First-principles data

r2SCAN meta-GGA predicts that Sc2PtZn(1 1 1) [Fm-3m] (top layer Zn, then Sc) has an E_vac − EF of 4.10 eV.

r2SCAN meta-GGA gives LiSrBS3(0 0 1) [Pnma] (top layer 3 S, then SrB, from the bulk band edges) an E_vac − E_VBM of 6.11 eV.